Q: What does PBEsol ΔSCF on r2SCAN+rVV10 geometries give for a surface O atom (bonded to 3 Hf, and to Si of the adsorbate; 3.5 Å below the adsorbate-free surface's top heavy atom) beside intact adsorbed SiH3Cl on a-HfO2 with OH coverage of 6.7 nm⁻² (coverage 0.84 per nm²) (remark: its lab check passed, but had no case like this; one small patch, and a learned potential made the glass; at best metastable, as a reacted form is lower)?
A: The core-level O 1s binding energy (from the vacuum level of the adsorbate-free surface, calibrated to one measured line) is 535.35 eV and the core-level O 1s binding-energy shift (relative to the substrate's own line) is 0.84 eV.

Q: What does r2SCAN ΔSCF on r2SCAN+rVV10 geometries give for an O atom (bonded to C, and to In of the surface) of intact adsorbed acetic acid on clean In2O3(111) (bixbyite, space group Ia-3) (coverage 0.56 per nm²) (remark: at best metastable, as a reacted form is lower)?
A: The core-level O 1s binding energy (from the vacuum level of the adsorbate-free surface, calibrated to one measured line) is 535.19 eV, the core-level O 1s binding-energy shift (relative to the substrate's own line) is 0.25 eV, the initial-state part of the O 1s shift (relative to the substrate's own line) is -0.89 eV and the final-state (screening) part of the O 1s shift (relative to the substrate's own line) is 1.14 eV.